When tetragonal Rb2CrCl2F4 (I4/mmm) is calculated with r²SCAN+U, the shortest Cr–F distance is 1.81 angstrom, the shortest Cr–Cl distance is 2.33 angstrom and the shortest Rb–F distance is 3.20 angstrom.
We ran r²SCAN on Lu3Pt4 (R-3) and found that its shortest Lu–Pt distance is 2.80 angstrom and its Pt–Pt nearest-neighbor distance is 2.82 angstrom.
When monoclinic C7H6CuN5 (P2_1) is calculated with r²SCAN+rVV10, the shortest C–H distance is 1.08 angstrom, the N–N nearest-neighbor distance is 1.32 angstrom, the shortest C–N distance is 1.33 angstrom, the C–C nearest-neighbor distance is 1.39 angstrom and the shortest Cu–N distance is 1.96 angstrom.
When orthorhombic ScMgCo (Cmcm) is calculated with r²SCAN, the Co–Co nearest-neighbor distance is 2.35 angstrom, the shortest Sc–Co distance is 2.64 angstrom and the shortest Mg–Co distance is 2.84 angstrom.
When monoclinic Y6SnTe3Se2 (C2/m) is calculated with r²SCAN+rVV10, the shortest Y–Se distance is 2.89 angstrom, the shortest Y–Sn distance is 2.96 angstrom and the shortest Y–Te distance is 3.09 angstrom.
We ran r²SCAN+rVV10 on rhombohedral Cs3Ac3ThSe8 (R-3m) and found that its shortest Th–Se distance is 2.94 angstrom, its shortest Ac–Se distance is 3.10 angstrom and its shortest Cs–Se distance is 3.65 angstrom.
We ran r²SCAN+rVV10 on orthorhombic Na(H2)(SH) (Pmc2_1) and found that its H–H nearest-neighbor distance is 0.75 angstrom, its shortest H–S distance is 1.35 angstrom and its shortest Na–S distance is 2.84 angstrom.
We ran r²SCAN+rVV10 on monoclinic Tl2AcNpSe4 (P2/m) and found that its shortest Np–Se distance is 2.96 angstrom, its shortest Ac–Se distance is 3.08 angstrom and its shortest Tl–Se distance is 3.29 angstrom.
We ran r²SCAN on Ti3Co2Ir (P4/mmm) and found that its shortest Ti–Co distance is 2.57 angstrom and its shortest Ti–Ir distance is 2.68 angstrom.
When triclinic Tl2Mo2O7 (P-1) is calculated with r²SCAN, the shortest Mo–O distance is 1.73 angstrom and the shortest Tl–O distance is 2.65 angstrom.
We ran r²SCAN+U on monoclinic Tl2CdNp3O12 (C2/m) and found that its shortest Np–O distance is 1.87 angstrom, its shortest Cd–O distance is 2.24 angstrom and its shortest Tl–O distance is 2.87 angstrom.
We ran r²SCAN on Ti4GaSi7 (I-4m2) and found that its Si–Si nearest-neighbor distance is 2.39 angstrom, its shortest Ga–Si distance is 2.52 angstrom and its shortest Ti–Si distance is 2.57 angstrom.
We ran r²SCAN on monoclinic ReSbO6 (P2_1/m) and found that its shortest Re–O distance is 1.84 angstrom and its shortest Sb–O distance is 1.92 angstrom.
When rhombohedral MnCu8Zn6 (R-3) is calculated with r²SCAN, the Cu–Cu nearest-neighbor distance is 2.45 angstrom, the shortest Cu–Zn distance is 2.46 angstrom and the shortest Mn–Cu distance is 2.59 angstrom.
We ran r²SCAN on orthorhombic YFeB14 (Imma) and found that its B–B nearest-neighbor distance is 1.73 angstrom, its shortest Fe–B distance is 2.13 angstrom and its shortest Y–B distance is 2.48 angstrom.
When monoclinic KAg(NO3)2 (C2/c) is calculated with r²SCAN, the shortest N–O distance is 1.25 angstrom, the shortest Ag–O distance is 2.36 angstrom and the shortest K–O distance is 2.67 angstrom.
When monoclinic Ti8CuBi2 (C2/m) is calculated with r²SCAN, the shortest Ti–Cu distance is 2.62 angstrom, the Ti–Ti nearest-neighbor distance is 2.63 angstrom and the shortest Ti–Bi distance is 2.87 angstrom.
When orthorhombic SrZrNi10 (Pmmm) is calculated with r²SCAN, the Ni–Ni nearest-neighbor distance is 2.34 angstrom, the shortest Zr–Ni distance is 2.66 angstrom and the shortest Sr–Ni distance is 2.88 angstrom.
When Tl2SrVCl6 (R-3) is calculated with r²SCAN+U+rVV10, the shortest V–Cl distance is 2.49 angstrom, the shortest Sr–Cl distance is 2.84 angstrom and the shortest Tl–Cl distance is 3.19 angstrom.
When tetragonal Rb2AsOF5 (I4mm) is calculated with r²SCAN, the shortest As–O distance is 1.66 angstrom, the shortest As–F distance is 1.80 angstrom and the shortest Rb–O distance is 2.99 angstrom.
When monoclinic LaAg2SnSe4 (P2/m) is calculated with r²SCAN+rVV10, the shortest Ag–Se distance is 2.83 angstrom, the shortest Sn–Se distance is 2.86 angstrom and the shortest La–Se distance is 2.97 angstrom.
When cubic LiTmNiSn (F-43m) is calculated with r²SCAN, the shortest Li–Sn distance is 2.79 angstrom, the shortest Li–Tm distance is 2.79 angstrom and the shortest Tm–Ni distance is 2.79 angstrom.
We ran r²SCAN+rVV10 on triclinic C12H13N3 (P-1) and found that its shortest C–H distance is 1.08 angstrom, its shortest C–N distance is 1.16 angstrom and its C–C nearest-neighbor distance is 1.37 angstrom.
We ran r²SCAN+rVV10 on trigonal Cs3CaIn2Br9 (P-3m1) and found that its shortest In–Br distance is 2.79 angstrom, its shortest Ca–Br distance is 2.84 angstrom and its shortest Cs–Br distance is 3.95 angstrom.
When rhombohedral Mg3Ni7B2 (R-3m) is calculated with r²SCAN, the shortest Ni–B distance is 1.97 angstrom, the Ni–Ni nearest-neighbor distance is 2.43 angstrom and the shortest Mg–Ni distance is 2.81 angstrom.
We ran r²SCAN+U+rVV10 on Rb3Co2Br8 (R-3m) and found that its shortest Co–Br distance is 2.37 angstrom and its shortest Rb–Br distance is 3.30 angstrom.
We ran r²SCAN on SrPt3Zn2 (P6/mmm) and found that its shortest Pt–Zn distance is 2.57 angstrom and its shortest Sr–Zn distance is 3.24 angstrom.
We ran r²SCAN+rVV10 on CsTl2Sb2Cl9 (P-3m1) and found that its shortest Sb–Cl distance is 2.51 angstrom, its shortest Tl–Cl distance is 3.39 angstrom and its shortest Cs–Cl distance is 3.68 angstrom.
We ran r²SCAN+rVV10 on monoclinic C4H3KN2O4 (C2/c) and found that its shortest C–H distance is 1.09 angstrom, its shortest C–O distance is 1.22 angstrom, its shortest O–N distance is 1.26 angstrom, its N–N nearest-neighbor distance is 1.30 angstrom, its shortest C–N distance is 1.39 angstrom and its shortest K–O distance is 2.67 angstrom.
We ran r²SCAN+rVV10 on trigonal WTeSe (P-3m1) and found that its shortest W–Se distance is 2.55 angstrom and its shortest W–Te distance is 2.70 angstrom.
When triclinic AuTeCl8 (P-1) is calculated with r²SCAN+rVV10, the Cl–Cl nearest-neighbor distance is 2.02 angstrom, the shortest Au–Cl distance is 2.28 angstrom and the shortest Te–Cl distance is 2.33 angstrom.
We ran r²SCAN on monoclinic Ca2Mg3Au4 (P2_1/c) and found that its shortest Mg–Au distance is 2.72 angstrom and its shortest Ca–Au distance is 3.01 angstrom.